Simulation summary

crystal; space group; system; method; remark; result
InGaZnO4 in the amorphous state; -; "O atom (bonded to 1 In and 2 Ga; 3.01 Å from the defect) at an O vacancy (charge 0; the missing O was bonded to 3 In and 1 Ga; nearest metals In at 1.5 Å, In at 2.1 Å, Ga at 2.5 Å, In at 2.8 Å and Ga at 3.5 Å)"; r2SCAN; "such values missed their lab check; a learned potential made the glass"; "oxygen-17 quadrupolar coupling C_Q 5.08 MHz; asymmetry parameter η of the electric field gradient tensor 0.75"
diamond cubic Si; Fd-3m; vacancy of Si next to interstitial O, net spin 0 μB at charge 0 and 1 μB at charge -1; r2SCAN; this method missed its lab check; "acceptor ionization energy (0/−) 0.62 eV; (0/−) CTL below the CBM 0.15 eV"
amorphous HfO2 with 6.7 OH per nm²; -; "reaction O-H* + Hf(MeCp)2Me(OMe) → O-Hf(MeCp)2Me* + MeOH (Hf(MeCp)2Me(OMe) = methoxo(methyl)bis(methylcyclopentadienyl)hafnium) at a full inhibitor layer of (dimethylamino)trimethylsilane (bound by SiMe3(NMe2) + H* → SiC3H9* + C2H7N; 2.5 per nm²), less one molecule per cell,, 1.19 nm² cell, gas at 10 Pa"; transition-state theory on HSE06-D3(BJ)//r2SCAN+rVV10; "not checked against measurements; one patch of a glass that a learned potential made; with estimated vibrations"; "lg(r_net / s⁻¹) per site, competing pathways excluded, T = 150 °C -9.5; lg(r_net / s⁻¹) per site, competing pathways excluded, T = 250 °C -8.2; lg(r_net / s⁻¹) per site, competing pathways excluded, T = 350 °C -7.8"
am-SiO2 with a surface concentration of 4.1 Si-CH3 moieties per nm²; -; "C atom (bonded to 3 H and N; one of 2 alike) of intact adsorbed 1,3-dimethylimidazol-2-ylidene, coverage = 0.69/nm2"; r2SCAN on r2SCAN+rVV10 geometries; one small patch, and a learned potential made the glass; "initial-state Bader charge of C (no core hole) 0.30 e; atoms-in-molecules (AIM) charge on C with the core vacancy present and its charge counted -0.75 e; change in adsorbate Bader electron population from the ground state to the core-hole state (overestimates electron transfer) 0.12; range of initial-state C 1s core-level shifts among like atoms (max − min) 0.21 eV"
gas-phase dissociation SiH2(NMe3)⁺ → SiH(NMe3)⁺ + H; -; -; ωB97M-V//ωB97X-D3(BJ); not checked against measurements; 0 K dissociation energy 2.51 eV
C2H6 adsorbed on Ru(0001); -; -; RPBE//rev-vdW-DF2; the same calculation in rev-vdW-DF2 missed its lab check; "adsorption energy E_ads (negative = bound) 0.26 eV; energy of formation from CH4(g) and H2(g) 1.09 eV"
clean Mo(110); -; "MoO2Cl2 adsorbed on a full inhibitor layer of butanoic acid (bound by nPrCOOH → C4H7O* + O* + ½ H2; 3.9 per nm²), less one molecule per cell,, cell footprint 1.54 nm²"; transition-state theory on optB88-vdW//r2SCAN+rVV10; "not checked against measurements; with estimated vibrations"; "activation energy for molecular desorption from the Arrhenius equation at 400 °C 2.42 eV; log10(k_des/s⁻¹) for molecular desorption at 250 °C -5.2; log10(k_des/s⁻¹) for molecular desorption at 400 °C 0.1; log10(k_des/s⁻¹) for molecular desorption at 550 °C 3.3"
monoclinic zirconium dioxide; P21/c; Ti dopant on a Zr site, charge +2, spin 1, about C1 symmetry, nucleus: Zr with 7 O at 2.02 to 2.33 Å, 2.33 Å from the atom with the most spin; PBEsol on HSE06 geometries; "hardly checked against measurements for such a metal; a lower, rearranged state exists; the isotropic part is numerically unsure by about 3 MHz; the isotropic part lacks core polarization"; ⁹¹Zr isotropic hyperfine coupling constant 6.90 MHz
amorphous Al2O3 film surface with an areal OH density of 7.2/nm²; -; "reaction [C2H3O2]* + WCl5 → Cl* + [C2H3O2]WCl4* at a full inhibitor layer of acetic acid (bound by AcOH + OH* → C2H3O2* + H2O; 5.4 per nm²), less one molecule per cell,, 1.11 nm² periodic slab, gas held at 10 Pa"; transition-state theory on HSE06-D3(BJ)//r2SCAN+rVV10; "not checked against measurements; from a constrained structure, not a true saddle; one patch of a glass that a learned potential made; the reference layer relaxed to a lower form; the slab has a lower form; with estimated vibrations"; "k_B T² d ln k/dT for the reaction from the adsorbed state at 400 °C 1.92 eV; decadic logarithm of the rate coefficient in s⁻¹ for reaction out of the adsorbed state at 400 °C -1.1; log10 k_r (reverse reaction, k_r in s⁻¹) at 400 °C 7.9; log10(r_fwd / s⁻¹) per site at 400 °C, reverse reaction neglected -3.5"
4H-silicon carbide; -; Ga dopant on a C site, 4H phase, C h site, +2 charge state with 3 unpaired electrons, 1×10²⁰ defects per cm³, without scattering by free carriers, at 300 K in the relaxation time approximation; HSE06 (partly with r2SCAN force constants) + T-matrix and Boltzmann transport; "the same calculation in r2SCAN missed its lab check on dopants that give free carriers; the defect's scattering is probably a little low; leaves out scattering by the defect's spin or reorientation; from a small supercell, whose images affect the defect strongly"; "frequency below which phonons contribute 50% of κ_L 2.6 THz; phonon mean-free-path threshold below which 50% of heat conduction occurs 1400 nm"
decomposition of adsorbed Al(N(CH3)2)Cl2 to surface-bound Al(N(CH3)2)Cl and one Cl adatom on the Al-terminated (110) surface of Al3Ti; -; -; r2SCAN+rVV10//rev-vdW-DF2; this method puts whole depositions too far uphill; energy of reaction with all species adsorbed separately 0.25 eV